PdNiAuIn (space group Pmmm), -3% biaxial strain in the (001) plane
functional: SevenNet-0 (machine-learned potential)
remark: doubtful: it relaxed to a cell whose proportions differ from the given one's by over 8%
lowest zone-center optical phonon frequency (negative if imaginary): 42.13 cm^-1

Cu2SiSe2Te (space group Imm2)
functional: HSE06
electron band mass: 0.26 m0

CaZrO3 (space group Cmcm)
functional: HISS+SOC
electron band mass: 0.75 m0

V6WMo intermetallic (space group Amm2)
functional: PBEsol
Debye temperature from elastic constants: 335.9 K

HgAl2Se2Te2 (space group C2)
functional: PET-OMat-S (machine-learned potential)
cell volume per atom: 30.4 Å^3/atom

rubidium gold iodide Rb2AuI (space group R-3m)
functional: PBEsol
remark: doubtful
reciprocal of the direction-averaged inverse hole effective mass: 4.944 m0

Mg4GeSe3S2 (space group Cm)
functional: MACE-MPA-0 (machine-learned potential)
cell volume per atom: 20.3 Å^3/atom

LiLaPtSn intermetallic (space group F-43m)
functional: PBEsol
remark: doubtful
direction-averaged optical dielectric constant: 24.54
directionally averaged long-wavelength refractive index: 4.954

PbGe3Si (space group Imm2), +1.5% uniaxial strain along [010]
functional: HSE06
density of states N(E) averaged over approximately EF ± 0.2 eV: 0.024 states/eV per atom
ΔE vs. the undeformed cell: 1.855 meV/atom
σ (uniaxial, tension positive): 1.535 GPa

BaPtTeO6 (space group P312)
functional: PBEsol
electron band mass: 1.21 m0

VRuPtAu (space group Pmmm), -3% biaxial strain in the (100) plane
functional: r²SCAN
remark: doubtful
cell volume per atom: 14.5 Å^3/atom

NbNiPt intermetallic (space group C2/c)
functional: PBEsol
remark: without LO-TO splitting
highest-frequency Γ mode without LO–TO splitting: 280 cm^-1